{"formula": "ordered In₀.₈Ga₀.₂N", "sg": "R3m, #160", "case": "point defect Va_N× (site 3 of 5), 30-atom cell", "xc": "DFT (r2SCAN)", "remark": "doubtful: the moment doesn't fit the electron count, so bands are partly filled on this k-mesh", "net spin magnetic moment per cell [μ_B]": 0.511, "largest atomic spin magnetic moment [μ_B]": 0.029}
{"formula": "ZnMoO4", "sg": "P2/c", "case": "Mn substituting for Zn, 1 in 4", "xc": "WC", "net spin magnetic moment per cell [μ_B]": 5, "largest atomic spin magnetic moment [μ_B]": 4.233}
{"formula": "InSbO₃", "sg": "R3m, #160", "case": "point defect Pb_Sb, 1 in 7", "xc": "DFT (PBEsol)", "net spin magnetic moment per cell [μ_B]": 1, "largest atomic spin magnetic moment [μ_B]": 0.128}
{"formula": "sodium niobate (phase Q)", "case": "point defect Va_O× (site 2 of 4), 40-atom cell", "xc": "MS-PBEl", "remark": "doubtful", "net spin magnetic moment per cell [μ_B]": 0.222, "largest atomic spin magnetic moment [μ_B]": 0.027}
{"formula": "KCl (potassium chloride)", "case": "point defect O_Cl, 6.25% O", "xc": "DFT (LDA)", "net spin magnetic moment per cell [μ_B]": 1, "largest atomic spin magnetic moment [μ_B]": 1.004}
{"formula": "breyite (CaSiO3)", "sg": "P-1", "case": "Ag substituting for Ca (site 1 of 3), 1 in 6", "xc": "DFT (PBEsol)", "net spin magnetic moment per cell [μ_B]": 1, "largest atomic spin magnetic moment [μ_B]": 0.483}
{"formula": "MgCd6SeTe6", "sg": "R3m", "case": "Sb substituting for Se, 1 in 4", "xc": "HLE16", "net spin magnetic moment per cell [μ_B]": 1, "largest atomic spin magnetic moment [μ_B]": 0.319}
{"formula": "triclinic CuWO4", "sg": "P-1", "case": "Ca substituting for W, 1 in 4", "xc": "DFT (r2SCAN)", "remark": "not the ground state", "net spin magnetic moment per cell [μ_B]": 2.001, "largest atomic spin magnetic moment [μ_B]": 0.960}
{"formula": "orthorhombic perovskite scandium aluminate", "case": "point defect Sn_Sc, 1 in 8", "xc": "r²SCAN+rVV10", "net spin magnetic moment per cell [μ_B]": 1, "largest atomic spin magnetic moment [μ_B]": 0.223}
{"formula": "InAl6Sb7", "sg": "R3m", "case": "Hg substituting for In, 1 in 4", "xc": "r²SCAN+D3(BJ)-ATM", "remark": "doubtful: the moment doesn't fit the electron count, so bands are partly filled on this k-mesh", "net spin magnetic moment per cell [μ_B]": 0.554, "largest atomic spin magnetic moment [μ_B]": 0.074}
{"formula": "ordered Mg₀.₅Cd₀.₂₅Hg₀.₂₅Te", "sg": "I4̄, #82", "case": "point defect Sb_Te, 1 in 16", "xc": "WC", "remark": "doubtful", "net spin magnetic moment per cell [μ_B]": 0.994, "largest atomic spin magnetic moment [μ_B]": 0.400}
{"formula": "RbAg₃Br₆", "sg": "P1, #1", "case": "point defect Va_Br× (site 1 of 6), 30-atom cell", "xc": "r²SCANh", "remark": "doubtful", "net spin magnetic moment per cell [μ_B]": 0.500, "largest atomic spin magnetic moment [μ_B]": 0.131}